DFT results

K3AlF6 (R-3) / G0W0+BSE / Eb^exc of the direct-exciton ground state 1.800 eV / photon energy of the first optically allowed exciton resonance 9.049 eV / 589 nm refractive index with excitonic contributions included 1.395; vs measured: K3AlF6 (I41/a): refractive index = 1.377 (at 589 nm)
SrTiF6 (Fm-3m) / HSE06+BSE / Eb^exc of the direct-exciton ground state 3.974 eV / photon energy of the first optically allowed exciton resonance 4.308 eV / 589 nm refractive index with excitonic contributions included 1.534